{"compound": "tantalum aluminum germanide (Ta4AlGe)", "space_group": "I422, #97", "system": "(100) face, 9.4 Å film", "method": "DFT-PBEsol", "density of states within about 0.2 eV of the Fermi level [states/eV per atom]": 0.797}